DFT results

As measured, AlN (P63mc) has a band gap of 6.2 eV (wurtzite, 298 K).
Q: What does PBE0@PBE give for AlN?
A: The calculated smallest direct gap is 6.174 eV.

Q: What does DFT (LDA) give for GeTiO$_{4}$ in No. 31 (on the lattice of GeSiO4)?
A: The hole mass (harmonic mean over directions) is 1.972 m_e.

Q: What does GLLB-SC give for Ti$_{2}$ZrPb$_{3}$O$_{9}$ in No. 25 (+1% biaxial strain in the (010) plane) (remark: doubtful)?
A: The hole mass (harmonic mean over directions) is 0.626 m_e.

Q: What does DFT (PBE) give for Hf3Si3N8 in C2?
A: The mean electron mass is 0.67 m_e.

Q: What does DFT (PBEsol) give for a two-dimensional (2D) nanosheet of ReNbS$_{4}$ (+1.2% biaxial strain in its plane)?
A: The electron affinity is 4.6 eV.

Q: What does DFT (PBEsol) give for AgCoSi$_{2}$ in No. 31?
A: The calculated band gap is 0.0 eV.

Q: What does DFT (r2SCAN) give for VNiTlO$_{4}$ in No. 62?
A: The net moment is 0.0 μB/atom.

Task: estimate the DFT (r2SCAN) result for Pd$_{4}$ZrCaP$_{4}$ in No. 12 (-1% biaxial strain in the (100) plane).
Answer: longest distance from Ca to its first shell of neighbours 3.270 Å and strain normal to the (100) plane 1.512 %

Task: estimate the DFT (r2SCAN) result for Mo$_{2}$WZrN$_{4}$ in No. 10 (+1.5% uniaxial strain along [010]).
Answer: longest distance from Mo to its first shell of neighbours 2.236 Å and mean transverse strain -0.406 %

Task: estimate the DFT (PBEsol) result for CoSe in P63/mmc (-2.4% uniaxial strain along [0001]).
Answer: lowest optical phonon at the zone centre (negative if imaginary) 68.76 cm⁻¹

Experimentally, unstrained BP (cubic, F-43m) has a density of 2.97 g/cm³. Experimentally, unstrained BP (zincblende, F-43m) has a = 4.537 Å (77 K).
Task: estimate the DFT (PBE) result for zincblende BP (-1.5% uniaxial strain along [111]).
Answer: lattice constant a 4.530 Å, density 2.986 g/cm³, mean distance to the nearest neighbour 1.948 Å, shortest distance from B to its first shell of neighbours 1.948 Å, longest distance from B to its first shell of neighbours 1.966 Å and mean transverse strain 0.138 %

Task: estimate the DFT (PBE) result for MoVS$_{5}$ in No. 107 (at 2 GPa).
Answer: density of states within about 0.2 eV of the Fermi level 0.644 states/eV per atom